| compound | symmetry | case | functional | remark | result |
|---|---|---|---|---|---|
| exchange reaction CrO2Cl2(g) + SiH3N(CH3)2(g) → CrO2(N(CH3)2)Cl(g) + SiH3Cl(g) | - | - | ωB97M-V//ωB97X-D3(BJ) | - | Eckart tunneling factor at the highest transition state (100 °C) 1; Eckart tunneling factor at the highest transition state (200 °C) 1; Eckart tunneling factor at the highest transition state (300 °C) 1; Eckart tunneling factor at the highest transition state (400 °C) 1 |
| amorphous HfF4 | - | ligand transfer F* + SiCl(CH3)3 → Cl* + SiF(CH3)3, which hands Cl to a top Hf atom (originally bonded to 6 F), 1.39 nm² cell | HSE06-D3(BJ)//r2SCAN+rVV10 | r2SCAN+rVV10 missed its lab check on barriers; one site of one small amorphous model | activation barrier (from the adsorbed state) 0.65 eV; transition-state energy (relative to the separated reactants) -0.20 eV; reverse barrier (from the adsorbed products) 0.94 eV; overall barrier (largest rise from any state to a later one, desorption included) 0.94 eV |
| clean rutile SnO2 (110) surface | - | ordered monolayer of the thiol C7H8S (R-SH → RS* + H*, R = benzyl, H* on a surface anion) | rev-vdW-DF2 | not checked against measurements; sensitive to the slab's thickness; a small difference, which magnifies errors | reaction energy per added molecule (on going from 2.33 to 3.11 per nm², negative if favourable) -1.8 eV; reaction energy per added molecule (on going from 3.11 to 4.66 per nm², negative if favourable) -0.6 eV |
| amorphous In-Ga-Zn-O (In:Ga:Zn = 2:3:1) | - | O atom (bonded to 2 In and 1 Ga; 2.80 Å from the defect) at an O vacancy holding one H (charge +1; as H on metal; the missing O was bonded to 1 In, 1 Ga and 2 Zn; nearest metals Zn at 1.9 Å, Zn at 2.0 Å, Ga at 2.1 Å, In at 2.4 Å and In at 3.3 Å) | HSE06 on r2SCAN geometries | such values missed their lab check; a learned potential made the glass | quadrupole coupling C_Q of ¹⁷O 6.24 MHz |
| reaction Rh(acac)(cod)* → Rh(cyclo[CCH2CH2CHCHCH2CH2CH])(acac)* + H* on Rh(100) | - | acac: acetylacetonate, cod: 1,5-cyclooctadiene | optB88-vdW//rev-vdW-DF2 | the same calculation in rev-vdW-DF2 missed its lab check | activation barrier from the adsorbed reactant 0.17 eV; energy of the transition state relative to the gas-phase reactant -3.07 eV |
| beta-Ga2O3 | - | (Fe_Ga + C_O) complex, in its lowest form at each charge | r²SCAN | not checked against measurements | relaxation volume (charge +1, Fermi level at the valence band top) 4.8 Å³; relaxation volume (charge +1, Fermi level at the conduction band bottom) 12.0 Å³ |
| initially bare W(110), then modified (added F: 28.3 per nm²) | - | recoil ejection of F from the surface, kick along the outward normal to the F atom, which has 1 F-W bond to the surface and is outermost, 0.85 nm² cell at 0 K, one trajectory after a recoil of 6.796 eV | r2SCAN molecular dynamics | - | greatest force pulling the F back 4.76 eV/Å; rise of the F at the greatest force 0.45 Å; angle of its flight from the normal (as the F comes clear) 8 degrees; kinetic energy of its lateral motion (as the F comes clear) 0.02 eV; kinetic energy of the slab (as the F comes clear) 0.48 eV; largest displacement in the slab (as the F comes clear) 0.32 Å |
| Si(111) surface with each topmost Si atom capped by a single OH | - | etch step (*Si)3Si(OH) + H2O(g) → (*Si)2Si(OH)2 + *SiH (H2O breaking the Si-Si back bond), 1.15 nm² cell | RPBE//r2SCAN+rVV10 | r2SCAN+rVV10 missed its lab check on barriers | activation barrier (from the adsorbed state) 2.20 eV; transition-state energy (relative to the separated reactants) 1.82 eV; reverse barrier 1.48 eV |
| amorphous In-Ga-Zn oxide (In:Ga:Zn = 5:1:3) | - | O atom (bonded to 1 In, 1 Ga and 2 Zn; to 1 Ga and 2 Zn without the defect; 2.92 Å from the defect) at an O vacancy holding two H (charge +2; as one H on metal and a hydroxyl; the missing O was bonded to 2 In and 2 Zn; nearest metals In at 1.9 Å, Zn at 2.1 Å, Zn at 2.2 Å, In at 2.6 Å and Zn at 3.7 Å) | HSE06 on r2SCAN geometries | such values missed their lab check; a learned potential made the glass | quadrupole coupling C_Q of ¹⁷O 3.88 MHz |
| reaction Sc(Me-amd)3* → Sc(Me-amd)2* + Me-amd* on Sc/Si-terminated ScSi(010) (axes c < a < b) | - | Me-amd: N,N'-dimethylacetamidinate | r2SCAN+rVV10//rev-vdW-DF2 | this method puts whole depositions too far uphill | reaction energy (each species adsorbed separately) -0.72 eV |
| Ag(111) clean surface | - | reaction N2H4 → NHNH2* + H* (dissociative adsorption), 1.15 nm² cell | r2SCAN+rVV10 | - | zero-point correction to the activation barrier (from the adsorbed state) -0.28 eV; zero-point correction to the transition-state energy (relative to the separated reactants) -0.24 eV; zero-point correction to the adsorption energy before reaction 0.05 eV; zero-point correction to the reaction energy (from the separated reactants to the product) -0.18 eV |
| near-interface V_Ga, fully strained (pseudomorphic) Al0.25Ga0.75N on GaN(0001) | - | 1.6 Å into the GaN from interface 2, the N face, (000-1), of GaN against Al0.25Ga0.75N, at a site bonded to 4 N | HSE | one site in one model; shallow levels aren't counted; the defect moves or rebonds away from this site | stable charge with the Fermi level at the VBM of GaN 4 e; stable charge with the Fermi level at the CBM of GaN -3 e |
| OH-terminated m-ZrO2(-111) (4.5 bridging OH nm⁻²) | - | C atom (bonded to 3 H and C) of intact adsorbed EtCOOH, coverage 0.75 per nm² | HSE06 ΔSCF on r2SCAN+rVV10 geometries | not checked against measurements; at best metastable, as a reacted form is lower; a bond of the surface opens | core-level C 1s binding-energy shift (relative to C bonded to 3 H and C in gaseous EtCOOH) -1.01 eV |
| Zr | P63/mmc | in shear on (10-10) along [-12-10], other stresses relaxed | r²SCAN | - | true shear stress (at 1.4% shear strain) 0.60 GPa; true shear stress (at 3.5% shear strain) 1.53 GPa; true shear stress (at 5.2% shear strain) 2.22 GPa; true shear stress (at 6.1% shear strain) 2.52 GPa; true shear stress (at 7% shear strain) 2.77 GPa; true shear stress (at 7.9% shear strain) 2.95 GPa |
| H at the Σ19 (331)[1-10] symmetric-tilt GB of fcc Cu | - | interstitial, 3.59 solute atoms per nm² | PBEsol + Landauer transport | the same calculation in r2SCAN missed its lab check on pure metals' clean boundaries; may not be converged | specific resistance added to the clean boundary's 0.075 fΩ m²; specific resistance 0.327 fΩ m²; mean electron reflection probability 27.5 %; Landauer conductance per area 0.8402 ×10¹⁵ S/m² |
| In at the Σ19 (116)[1-10] symmetric tilt grain boundary in bcc Mo | - | one solute atom per 0.61 nm² | GGA-PBEsol | the same calculation in r2SCAN missed its lab check | segregation energy from a substitutional site in bulk Mo (negative if bound) (most stable site) -1.32 eV |